DFT results

Crystal	Symmetry	Case	Theory	Remark	Surface energy γ [J/m²]
TaRu3	P63/mmc	(0001) surface, 4.3 Å film	DFT (r2SCAN)	-	2.40
Ti2PdCu2Zn2 (10-11)	R-3m	10.8 Å thick	HISS	doubtful: it includes the strain energy of another functional's geometry	1.73
Ag3Cu2	P4/mmm	(110) surface, 8.0 Å film	DFT (r2SCAN)	-	1.18
BaCu2Te2 (010)	Pnma	8.8 Å thick	DFT-LDA	doubtful: it includes the strain energy of another functional's geometry	0.65